| Compound | Symmetry | Method | Remark | Result |
|---|---|---|---|---|
| rhombohedral SrZn(SeO4)2 | R-3 | r2SCAN shifted to the HSE06 gap | - | RI at 589 nm (polarization ⊥ c) 1.84; refractive index for 589 nm light polarised parallel to the c-axis 1.79 |
| orthorhombic Mn2OF3 | Cmcm | r2SCAN+U | - | electron effective mass m_e* along the b direction 0.32 m₀; a-axis electron effective mass 1.9 m₀; electron effective mass m_e* along the c direction 2.7 m₀ |
| tetragonal MnNi2PtN | P4/mmm | r²SCAN | - | magnetic moment at the Pt site 0.13 Bohr magnetons |
| trigonal RbNaNpF6 | P-31c | r2SCAN+U | - | magnetization 0.19 T |
| orthorhombic Ta3GeC | Cmcm | r²SCAN | - | electron occupation of the 2p subshell per carbon atom 3.3; DOS-weighted average of E − E_F over occupied C 2p states -5.01 eV |
| monoclinic TiTa2Te4 | C2/m | r²SCAN | metallic, and in good metals electrons carry most of the heat | Pugh ratio (K/G) 1.64; v_l 3.81 km/s; sound velocity v_T (shear mode) 2.21 km/s; Debye-averaged speed of sound 2.45 km/s; Debye characteristic temperature 252 K; κ_min 0.54 W m⁻¹ K⁻¹ |
| monoclinic Tl2CeP2S7 | P21/c | r2SCAN+rVV10 | - | magnetic moment at the Ce site 0.99 Bohr magnetons |
| trigonal FeRhSbO6 | P-31c | r2SCAN+U | - | magnetization 0.12 T; Fermi-level spin polarization -99 % |